Simulation summary

When Ba2Ni(OH)6 (P21/c) is calculated with HSE06 hybrid DFT, the electronic part of the relative permittivity (ε$_{el}$) is 3.01, the refr. index is 1.73, the double refraction is 0.012, the normal-incidence reflectance below the band gap is 0.072 and the optical polarizability is 15.2 Å³ per formula unit.
We ran HSE06 hybrid DFT on KInBr$_4$ (#52) and found that its electronic part of the relative permittivity (ε$_{el}$) is 2.99, its refr. index is 1.73, its double refraction is 0.018, its normal-incidence reflectance below the band gap is 0.071 and its optical polarizability is 19.7 Å³ per formula unit.
We ran HSE06 hybrid DFT on CaMg$_2$N$_2$ (#164) and found that its electronic part of the relative permittivity (ε$_{el}$) is 4.93, its refr. index is 2.22, its double refraction is 0.090, its normal-incidence reflectance below the band gap is 0.144 and its optical polarizability is 8.85 Å³ per formula unit.
When YCrGeO5 (Pbam) is calculated with r²SCAN+U and HSE06, the electronic part of the relative permittivity (ε$_{el}$) is 4.04, the ionic contribution to the dielectric constant is 8.00, the refr. index is 2.01, the double refraction is 0.083, the normal-incidence reflectance below the band gap is 0.113 and the optical polarizability is 10.6 Å³ per formula unit.
We ran r²SCAN and r²SCAN+rVV10 on Ag3NbSe4 (P-43m) and found that its electronic part of the relative permittivity (ε$_{el}$) is 5.51, its ionic contribution to the dielectric constant is 0.37, its refr. index is 2.35, its double refraction is 0.000, its normal-incidence reflectance below the band gap is 0.162 and its optical polarizability is 32.9 Å³ per formula unit.
When TaMnRuGe (#216) is calculated with HSE06 hybrid DFT, the electronic part of the relative permittivity (ε$_{el}$) is 19.7, the refr. index is 4.44, the double refraction is 0.000, the normal-incidence reflectance below the band gap is 0.400 and the optical polarizability is 11.3 Å³ per formula unit.
When Ca2ZnMoN4 (Pmn21) is calculated with HSE06 hybrid DFT, the electronic part of the relative permittivity (ε$_{el}$) is 5.22, the refr. index is 2.29, the double refraction is 0.208, the normal-incidence reflectance below the band gap is 0.153 and the optical polarizability is 16.8 Å³ per formula unit.
When Mg$_2$SnGeN$_4$ (#31) is calculated with HSE06 hybrid DFT, the electronic part of the relative permittivity (ε$_{el}$) is 4.87, the refr. index is 2.21, the double refraction is 0.139, the normal-incidence reflectance below the band gap is 0.142 and the optical polarizability is 13.7 Å³ per formula unit.
When Mg$_5$(BO$_3$)$_3$F (#62) is calculated with r2SCAN meta-GGA, the electronic part of the relative permittivity (ε$_{el}$) is 2.66, the ionic contribution to the dielectric constant is 4.22, the refr. index is 1.63, the double refraction is 0.032, the normal-incidence reflectance below the band gap is 0.058 and the optical polarizability is 14.3 Å³ per formula unit.
When Dy$_3$FeGaS$_7$ (#173) is calculated with r²SCAN and HSE06, the electronic part of the relative permittivity (ε$_{el}$) is 6.53, the ionic contribution to the dielectric constant is 9.35, the refr. index is 2.56, the double refraction is 0.046, the normal-incidence reflectance below the band gap is 0.191 and the optical polarizability is 37.9 Å³ per formula unit.
We ran r²SCAN and r²SCAN+rVV10 on C$_{12}$H$_8$AgF$_6$N$_6$P (#2) (remark: has imaginary modes) and found that its electronic part of the relative permittivity (ε$_{el}$) is 4.23, its refr. index is 2.06, its double refraction is 1.216, its normal-incidence reflectance below the band gap is 0.120, its optical polarizability is 45.2 Å³ per formula unit and its highest polar longitudinal optical phonon frequency is 3228 cm-1.
We ran r²SCAN and r²SCAN+rVV10 on C10H24BrN2NaO5 (C2) and found that its electronic part of the relative permittivity (ε$_{el}$) is 2.51, its ionic contribution to the dielectric constant is 1.51, its refr. index is 1.58, its double refraction is 0.042, its normal-incidence reflectance below the band gap is 0.051 and its optical polarizability is 28.8 Å³ per formula unit.
When MgP$_2$ (#33) is calculated with r2SCAN meta-GGA, the electronic part of the relative permittivity (ε$_{el}$) is 6.79, the ionic contribution to the dielectric constant is 1.70, the refr. index is 2.61, the double refraction is 0.304, the normal-incidence reflectance below the band gap is 0.198 and the optical polarizability is 10.9 Å³ per formula unit.
We ran r²SCAN and r²SCAN+rVV10 on AgInGeS4 (I-4, tetragonal) and found that its electronic part of the relative permittivity (ε$_{el}$) is 5.75, its ionic contribution to the dielectric constant is 3.11, its refr. index is 2.40, its double refraction is 0.001, its normal-incidence reflectance below the band gap is 0.169 and its optical polarizability is 24.8 Å³ per formula unit.
When Sr$_2$CoTeO$_6$ (#2) is calculated with r²SCAN+U and HSE06, the electronic part of the relative permittivity (ε$_{el}$) is 3.80, the ionic contribution to the dielectric constant is 11.4, the refr. index is 1.95, the double refraction is 0.014, the normal-incidence reflectance below the band gap is 0.104 and the optical polarizability is 14.5 Å³ per formula unit.
In the lab, SiO2 (C2221) shows a size of the birefringence of 0.004 (α-tridymite, at 589 nm). In the lab, SiO2 (amorphous) shows an electronic permittivity of 2.1. In the lab, SiO2 (amorphous, fused silica glass) shows a refractive index of 1.458 (at 589 nm). When SiO2 (C2221) is calculated with r2SCAN meta-GGA, the electronic part of the relative permittivity (ε$_{el}$) is 2.15, the ionic contribution to the dielectric constant is 1.70, the refr. index is 1.47, the double refraction is 0.002, the normal-incidence reflectance below the band gap is 0.036 and the optical polarizability is 2.96 Å³ per formula unit.